First-principles data

According to LDA, ZrCl3 (zirconium trichloride) (P6_3/mcm) ((0001) plane strained biaxially by +1.6%, remaining dimensions unchanged) (remark: doubtful: the k-points may have missed a band edge, or a crossing of bands) has a near-Fermi-level density of states (DOS, window half-width ≈ 0.2 eV) of 0.339 states/eV per atom.
At the vdW-DF-cx level, HfN2Zr (P3m1) (remark: doubtful: it includes the strain energy of another functional's geometry) shows a formation enthalpy of -2.19 eV/atom.
At the PBE level, Au2Mn (I4/mmm) (under 5 GPa) shows a minimum optical phonon frequency ω_min at the Γ point (imaginary modes negative) of 112.6 cm-1.
According to PBE, Cd4S2SeTe (Cm) has a theoretical energy band gap of 0.43 eV.
According to PBEsol, C2GeSn3 (I-4m2) (under uniaxial strain of +1% in the [110] direction) has a theoretical energy band gap of 0.00 eV.
At the PBEsol level, Ba2O9SrTi3 (Amm2) (biaxially strained by -1% in the (001) plane) shows a cell parameter a of 3.896 Å, a b of 5.551 Å, a cell parameter along the c axis of 16.95 Å, a ρ of 5.890 g/cm³, an average nearest-neighbor distance ⟨dNN⟩ of 2.065 Å and a minimum first-shell distance around O of 1.873 Å.
At the revTPSS level, Hf2O8TiZr (I-42m) (under uniaxial strain of +2% in the [110] direction) (remark: doubtful) shows a CBM effective mass of 2.46 m0.
According to PBE, Cd3MgO6Zn2 (Cm) has a hole effective mass (harmonic mean over directions) of 0.306 m0.